compound; case; functional; remark; Eb(S) at constant q = +1 (vs. free S atom, Eb > 0 means bound) [eV]; Eb(S) at constant q = 0 (vs. free S atom, Eb > 0 means bound) [eV]; E_bind of S (isolated-atom reference, positive = stable against loss of the atom), EF at mid-gap of amorphous Al2O3 [eV]; binding energy with respect to atomic S (positive = exothermic binding) at EF = EC of amorphous Al2O3 [eV]
S-decorated O vacancy near the interface of amorphous Al2O3 on amorphous SiO2; depth in a-Al2O3 = 0.6 Å, relative to interface 1; r²SCAN; "one site in one model; not checked against measurements"; 3.61; 4.37; 4.37; 4.37